Calculated properties

- Co2Ge (Pnma): r2SCAN+rVV10 crystal density 9.40 g/cc, energy relative to competing phases 73 meV atom⁻¹, cohesive energy of the solid 4.68 eV/atom, total DOS at the Fermi energy 0.56 per eV per atom; vs measured: Co2Ge (hexagonal, P63/mmc): density = 8.91 g/cm³ (theoretical)
- orthorhombic Ta$_{2}$AsO$_{6}$F (Imma, #74): r²SCAN crystal density 6.62 g/cc, energy relative to competing phases 315 meV atom⁻¹, cohesive energy of the solid 6.03 eV/atom
- trigonal CaMg$_{2}$Bi$_{2}$ (P$\bar{3}$m1, #164): r²SCAN crystal density 5.59 g/cc, energy relative to competing phases -92 meV atom⁻¹, cohesive energy of the solid 2.72 eV/atom; vs measured: density = 5.8 g/cm³ (Al2CaSi2 type, direct density measurement)
- rhombohedral MgSnO$_{3}$ (R3c, #161): r²SCAN crystal density 5.70 g/cc, energy relative to competing phases 6 meV atom⁻¹, cohesive energy of the solid 5.01 eV/atom
- orthorhombic VMo$_{2}$O$_{6}$ (Pmn2$_{1}$, #31): r2SCAN+U crystal density 5.69 g/cc, energy relative to competing phases 11 meV atom⁻¹, total DOS at the Fermi energy 0.03 per eV per atom
- orthorhombic LuNiSi$_{2}$ (Cmcm, #63): r²SCAN crystal density 7.79 g/cc, energy relative to competing phases -39 meV atom⁻¹, cohesive energy of the solid 5.38 eV/atom, total DOS at the Fermi energy 0.31 per eV per atom
- Pm3Er (P63/mmc): PBEsol crystal density 7.86 g/cc, energy relative to competing phases 27 meV atom⁻¹, total DOS at the Fermi energy 1.68 per eV per atom
- rhombohedral La$_{2}$SBr$_{2}$ (R$\bar{3}$m, #166): rev-vdW-DF2 crystal density 5.18 g/cc, energy relative to competing phases -20 meV atom⁻¹, total DOS at the Fermi energy 0.40 per eV per atom
- orthorhombic La$_{3}$AlS$_{6}$ (Cmc2$_{1}$, #36): r2SCAN+rVV10 crystal density 4.08 g/cc, energy relative to competing phases 18 meV atom⁻¹, cohesive energy of the solid 5.72 eV/atom
- Mg3CdO4 (Pm-3m): r²SCAN crystal density 4.89 g/cc, energy relative to competing phases 137 meV atom⁻¹, cohesive energy of the solid 4.60 eV/atom
- orthorhombic La$_{2}$CuGa (Amm2, #38): r²SCAN crystal density 6.51 g/cc, energy relative to competing phases 34 meV atom⁻¹, cohesive energy of the solid 4.05 eV/atom, total DOS at the Fermi energy 0.49 per eV per atom
- tetragonal MgSb$_{2}$O$_{6}$ (P4$_{2}$/mnm, #136): r²SCAN crystal density 5.99 g/cc, energy relative to competing phases -139 meV atom⁻¹, cohesive energy of the solid 4.60 eV/atom; vs measured: density = 5.7 g/cm³ (bystromite)